Simulation summary

aqueous [Ni(C6H18N4)(H2O)2]²⁺, octahedral, triplet, ligand bound by 4 amine N; ligand, in any protonation state: triethylenetetramine; ωB97M-V/SMD//B3LYP-D4 with no outer waters; intrinsic atomic orbital (IAO) charge of the Ni atom 1.30 e; intrinsic atomic orbital charge on the triethylenetetramine ligand 0.54 e; mean IAO partial charge on the H₂O ligands 0.08 e; net atomic charge of the most positive H from IAO population analysis 0.429 e; integrated spin density on Ni 1.70